Computed values

compound, space group, system, method, result, experiment
Be3Hg3SeTe5, P3m1, -1% uniaxial strain along [0001], MN12-SX, calculated lowest direct band-gap energy E_dir 0.482 eV, -
ordered Hg₀.₂₅Cd₀.₇₅Se₀.₅Te₀.₅, R3m, -, r2SCANh, calculated lowest direct band-gap energy E_dir 0.707 eV, -
ordered Mg₀.₅Hg₀.₅S₀.₂₅Se₀.₇₅, P3m1, in the Mg₂Cd₂SSe₃ lattice, HSE12, calculated lowest direct band-gap energy E_dir 1.295 eV, -
hexalithium uranate, R3̄m, "ε_[11̄00] = +1%, uniaxial", BEEF-vdW, calculated lowest direct band-gap energy E_dir 2.043 eV, -
ordered In₀.₆₂₅Ga₀.₃₇₅P₀.₅As₀.₅, Cm, under biaxial strain of +0.5% in the (010) plane, r2SCAN, calculated lowest direct band-gap energy E_dir 0.594 eV, -
C₇H₅IO₂, P2₁, under 4.5 GPa pressure, rVV10, calculated lowest direct band-gap energy E_dir 1.602 eV, -
BaH₅RhSr, Imm2, "ε_[100] = +1.2%, uniaxial", LDA, calculated lowest direct band-gap energy E_dir 0.718 eV, -
RbCdInI4Br2, C2, +0.75% biaxial strain in the (001) plane, GLLB-SC, calculated lowest direct band-gap energy E_dir 3.663 eV, -
C₁₃H₁₂N₂O₂, P1̄, -, HSE06+D3, calculated lowest direct band-gap energy E_dir 3.711 eV, -
ordered CsLaTe₀.₅Se₁.₅, P3m1, under biaxial strain of +1% in the (112̄0) plane, GW (G0W0@HSE06), calculated lowest direct band-gap energy E_dir 3.342 eV, -
Ca₄SSb₂, I4̄2d, -, HSE12s, calculated lowest direct band-gap energy E_dir 1.703 eV, -
InO₃Sb, Cm, -, r2SCAN+rVV10, calculated lowest direct band-gap energy E_dir 4.100 eV, -
LaO₆SbZr, P312, -, WC, calculated lowest direct band-gap energy E_dir 3.226 eV, -
Al₂GaSb₃, P3m1, "17% unlike-species pairs, P3m1 ordering", HSE06, calculated lowest direct band-gap energy E_dir 1.055 eV; total-energy difference E − E(ordered P63mc) -0.634 meV/atom, -
Ca₂O₆WZn, R3, -, DD-RSH-CAM, calculated lowest direct band-gap energy E_dir 5.793 eV, -
hexagonal lanthana, P3̄m1, "ε_[112̄0] = +2%, uniaxial", GW (G0W0@PBE), calculated lowest direct band-gap energy E_dir 5.486 eV, "La2O3 (C-form, Ia-3): optical gap = 5.6 eV (film, onset of strong absorption, UV absorption edge)"